DFT results

Cs2SrPbSb2 in Ibam was studied in r²SCAN+rVV10, where its 5p orbital population per Cs atom (occupied states) equals 6.0, its occupied Cs 5p band centre relative to the VBM equals -10.15 eV, its 6s orbital population per Pb atom (occupied states) equals 1.9, its occupied Pb 6s band centre relative to the VBM equals -8.15 eV, its 6p orbital population per Pb atom (occupied states) equals 2.2 and its 5s orbital population per Sb atom (occupied states) equals 1.8.

Within r²SCAN+U, MnFe(BO<sub>3</sub>)<sub>2</sub> in P-1 is found to have a Curie point of 148 K, a magnetic transition temperature from mean-field theory (MFT) of 223 K, a Curie–Weiss temperature of -246 K, a bandwidth of spin-wave excitations of 30 meV, a stiffness constant D in the magnon dispersion E = Dq² of 410 meV Å² and an exchange stiffness coefficient of 1.8 pJ/m.

V<sub>2</sub>NiCu in P4/mmm was studied in DFT (r2SCAN), where its optical reflectivity R at 450 nm equals 57 %, its optical reflectivity R at 550 nm equals 51 %, its optical reflectivity R at 633 nm equals 57 % and its optical reflectivity R at 650 nm equals 58 %.

Ag3SbCl2F6 in C2/m was studied in DFT (r2SCAN), where its theoretical VBM–CBM gap equals 1.90 eV.

C<sub>6</sub>H<sub>21</sub>Cl<sub>3</sub>N<sub>2</sub> in P2<sub>1</sub> was studied in r²SCAN+rVV10, where its electron mass 3° off the [101] direction equals 0.94 m₀ and its effective electron mass m*<sub>e</sub> (⊥ to that direction) equals 0.90 m₀.

CoGaAlO4 in P41 was studied in r²SCAN+U, where its principal EFG component V<sub>zz</sub> at the Co site equals 10.6 ×10²¹ V/m², its cobalt electric field gradient (EFG) asymmetry parameter equals 0.75, its modulus of the cobalt nuclear quadrupole coupling e²Qq/h equals 108 MHz, its highest nuclear quadrupole resonance frequency of cobalt equals 21.7 MHz, its principal EFG component V<sub>zz</sub> at the Ga site equals 1.89 ×10²¹ V/m² and its gallium electric field gradient (EFG) asymmetry parameter equals 0.96.

Within DFT (r2SCAN), ThCu<sub>4</sub>Si<sub>3</sub> in P4/mmm is found to have an E<sub>form</sub> of -0.38 eV per atom.

CrNiPd<sub>2</sub> in P4/mmm was studied in DFT (r2SCAN), where its saturation magnetization equals 0.15 T and its spin polarisation at the Fermi level equals -33 %.

Within DFT (r2SCAN), Ba<sub>2</sub>Sc<sub>2</sub>(B<sub>2</sub>O<sub>5</sub>)(BO<sub>3</sub>)<sub>2</sub> in C2/c is found to have an elastic constant C<sub>44</sub> of 14.9 GPa, an elastic constant C<sub>55</sub> of 49.2 GPa, an elastic constant C<sub>66</sub> of 47.3 GPa, an elastic constant C<sub>15</sub> of -12.3 GPa, an elastic constant C<sub>25</sub> of -25.6 GPa and an elastic constant C<sub>35</sub> of -2.3 GPa.

Within DFT (r2SCAN), MnPdSb<sub>4</sub> in P2/m is found to have an E<sub>form</sub> of -0.22 eV per atom.

Ca<sub>2</sub>AgAl<sub>7</sub> in P4mm was studied in DFT (r2SCAN), where its bulk resistivity times mean free path along the axis where the product is largest equals 197 ×10⁻¹⁶ Ω m².

Within DFT (r2SCAN), FrPtIO6 in P312 is found to have a V/N of 18.3 Å3/atom.